Zn3Mo2O9 (P21/m)
functional: r²SCAN
crystal density: 4.31 g/cm^3
energy relative to the most stable decomposition products: 8 meV/atom
cohesive energy per atom: 4.87 eV per atom